DFT results

At the r2SCAN+rVV10 level, CdMn3Se4 (Pmma, no. 51) shows a heat of formation of -0.8 eV per atom.
At the r2SCAN level, InBH4 (Cmcm) shows a net magnetization of 0.0 μB/atom.
At the r2SCAN level, WO2 (P2_1/m, no. 11) (NSP calculation) shows a heat of formation of -1.8 eV per atom. As measured, WO2 (P21/c) has a formation enthalpy of -589.5 kJ/mol (298.15 K).
At the r2SCAN level, Bi2SnS5 (C2/m) shows a calculated density of 5.82 g/cm³, a decomposition energy ΔE_d (compound minus competing phases) of 19 meV per atom and a crystal binding energy relative to isolated atoms of 3.26 eV per atom.
At the r2SCAN level, CaCr2Bi2 (I4/mmm, no. 139) shows a net magnetization of 0.0 μB/atom.
At the r2SCAN level, K4TlAgS4 (I222) shows a compression modulus of 24 GPa.
According to r2SCAN, SrYPd2Bi3 (P2_1/m, no. 11) has a calculated density of 8.79 g/cm³, a decomposition energy ΔE_d (compound minus competing phases) of 34 meV per atom, a crystal binding energy relative to isolated atoms of 3.79 eV per atom and a total DOS at the Fermi energy of 0.29 per eV per atom.
At the r2SCAN+rVV10 level, TiCu4As2P2 (P2/m, no. 10) shows a calculated density of 6.02 g/cm³, a decomposition energy ΔE_d (compound minus competing phases) of 126 meV per atom, a crystal binding energy relative to isolated atoms of 4.06 eV per atom and a total DOS at the Fermi energy of 0.41 per eV per atom.
According to r2SCAN, Ta2Mn3Cu (P63/mmc) has a maximum on-site magnetic moment of 2.98 μB, a magnetic polarization J of 0.00 T, a Fermi-level spin polarization magnitude of 0.00 % and an energy advantage of parallel spin alignment over the best alternative arrangement of -152 meV per magnetic atom.
According to r2SCAN+rVV10, Na7BiSn2O10 (C2, no. 5) has a cell volume per atom of 12 A^3/atom.
According to r2SCANh, MgAl2S4 (Pc, no. 7) has a heat of formation of -1.4 eV per atom.
According to r2SCAN, TiNb3S6 (P6_322, no. 182) has a cell volume per atom of 18 A^3/atom.